Calculations on As_O in monoclinic ZrO2 in P2_1/c, no. 14 (O site (3 × Zr, 2.05–2.16 Å), q = +1) with r²SCAN yield a Bader charge of O (one atom 4.4 Å from the defect's centre) of -1.34 e, a Bader charge of Zr (one atom 4.4 Å from the defect's centre) of 2.66 e and a Bader charge of O (one atom 4.5 Å from the defect's centre) of -1.34 e.